Q: What does r²SCAN give for NaCu3Te2 (space group R-3m)?
A: The computed band gap is 0.62 eV.